Al1 B1 Ga2 P4 (P3m1, trigonal), point defect Se_P (next to 1 Al and 3 Ga), 1 in every 16 substituted
functional: MACE-MPA-0 (machine-learned potential)
substitution energy: 0.04 eV

C2 N4 Si1 (Pn-3m, cubic), point defect Rh_Si, 1 in every 8 substituted
functional: GGA-PBEsol
substitution energy: 7.94 eV

Ti2Ru3IrAl2 (P4/mmm), Co substituting for Ru (next to 4 Al and 4 Ti), 1 in 12
functional: GGA-PBEsol
substitution energy: 0.31 eV

Fe3 Ga1 (Pm-3n, cubic), point defect Cr_Fe, 1 in every 24 substituted
functional: PET-OMat-S (machine-learned potential)
substitution energy: 0.44 eV

Cr3Ir (Pm-3n), Ti substituting for Ir, 1 in 8
functional: r²SCAN
substitution energy: 0.40 eV

Ti2MoNi9 (P4/mmm), Fe substituting for Ni (site 3 of 4), 1 in 36
functional: r2SCAN+rVV10
substitution energy: 0.25 eV

HfS3 (hafnium trisulfide) (P21/m, monoclinic), point defect Co_S (site 1 of 3), 1 in every 24 substituted
functional: r2SCAN+D3(BJ)
substitution energy: 1.83 eV

Hf1 S2 Se2 Ta1 (Cm, monoclinic), point defect As_Se (next to 3 Ta), 1 in every 12 substituted
functional: rVV10
substitution energy: 1.04 eV

Al2 Ni3 Pd1 Zr2 (P3m1, trigonal), point defect Sn_Al (next to 3 Ni and 3 Pd), 1 in every 8 substituted
functional: HSE
remark: doubtful: it includes the strain energy of another functional's geometry
substitution energy: 0.44 eV

Cs1 Te1 Tl1 (P3m1, trigonal), point defect Zn_Tl, 1 in every 9 substituted
functional: r²SCAN
remark: doubtful
substitution energy: 0.87 eV

Pd5 Si1 Sn1 (P4/mmm, tetragonal), point defect Ge_Si, 1 in every 4 substituted
functional: r2SCAN+SOC
remark: doubtful: it includes the strain energy of another functional's geometry
substitution energy: 0.65 eV

Mg8 Y1 Zn4 (I4/mmm, tetragonal), point defect Li_Mg (14-fold site), 1 in every 32 substituted
functional: HSE
remark: doubtful
substitution energy: -0.08 eV

ordered Sn0.25Si0.25Ge0.5 (P3m1, trigonal), point defect Bi_Sn (site 1 of 4), 1 in every 12 substituted
functional: DFT-LDA
remark: doubtful: it includes the strain energy of another functional's geometry
substitution energy: 1.07 eV

Cs1 Hg1 (P-1, triclinic), point defect Zn_Hg (9-fold site), 1 in every 16 substituted
functional: r²SCAN
substitution energy: 0.80 eV

ordered Sc0.5In0.5N (C2/c, monoclinic), point defect C_N (next to 3 In and 3 Sc), 1 in every 16 substituted
functional: GGA-PBEsol
substitution energy: 3.56 eV

As5 Ga5 In1 P1 (Pm, monoclinic), point defect Cd_Ga (site 4 of 5), 1 in every 10 substituted
functional: DFT-LDA
remark: doubtful: it includes the strain energy of another functional's geometry
substitution energy: 1.11 eV

4H-ZnS (P63mc), Sb substituting for S (site 2 of 2), 1 in 16
functional: r²SCAN
substitution energy: 3.39 eV

Ag10 La1 Sr1 (Pmmm, orthorhombic), point defect Zn_Ag (site 2 of 5), 1 in every 20 substituted
functional: r²SCAN
substitution energy: -0.11 eV

Cr1 Mn1 Pd6 (P4/mmm, tetragonal), point defect Cu_Mn, 1 in every 4 substituted
functional: GGA-PBEsol
substitution energy: 0.52 eV

TbTi2Ga4 (I4/mmm), Nb substituting for Ti, 1 in 8
functional: MACE-MPA-0 (machine-learned potential)
substitution energy: 0.19 eV

CaF2 (calcium fluoride) (Fm-3m, cubic), point defect Gd_Ca, 1 in every 8 substituted
functional: r²SCAN
remark: doubtful: it includes the strain energy of another functional's geometry
substitution energy: 2.44 eV

TaMo2B2 (P4/mbm), C substituting for B, 1 in 12
functional: PET-OMat-S (machine-learned potential)
substitution energy: 1.82 eV

rhombohedral double perovskite Ba2BiTaO6, point defect Lu_Ta, 1 in every 4 substituted
functional: r²SCAN
substitution energy: 2.47 eV

C1 Si4 (C2, monoclinic), point defect P_Si (site 4 of 5), 1 in every 32 substituted
functional: r²SCAN
substitution energy: 1.14 eV

ordered Sn0.6Ge0.4 (Cm, monoclinic), point defect As_Ge (next to 3 Ge and 1 Sn), 1 in every 12 substituted
functional: HSE
substitution energy: 0.29 eV

omega-tungsten diboride, point defect Ga_W, 1 in every 16 substituted
functional: PET-OMat-S (machine-learned potential)
substitution energy: 3.30 eV

Ca1 Mg5 Sc4 (P4/mmm, tetragonal), point defect Lu_Sc (next to 8 Mg and 6 Sc), 1 in every 16 substituted
functional: PET-OMat-S (machine-learned potential)
substitution energy: 0.01 eV

O1 Zr3 (P6322, hexagonal), point defect Re_Zr, 1 in every 18 substituted
functional: GGA-PBEsol
substitution energy: 2.12 eV

Hf1 S7 Se1 Sn3 (Cm, monoclinic), point defect As_S (site 5 of 7), 1 in every 14 substituted
functional: HSE06+D3(BJ)
remark: doubtful: it includes the strain energy of another functional's geometry
substitution energy: 2.41 eV

Nb2Mo2S3Se5 (P3m1), Cr substituting for Nb (site 2 of 2), 1 in 6
functional: TM
remark: doubtful: it includes the strain energy of another functional's geometry
substitution energy: 1.17 eV

Ga1 Pd1 Rh1 Ti1 (I-4m2, tetragonal), point defect Pb_Ga, 1 in every 8 substituted
functional: GGA-PBEsol
substitution energy: 1.85 eV

w-boron nitride (P63mc, hexagonal), point defect As_B, 1 in every 36 substituted
functional: DFT-LDA
remark: doubtful: it includes the strain energy of another functional's geometry
substitution energy: 12.21 eV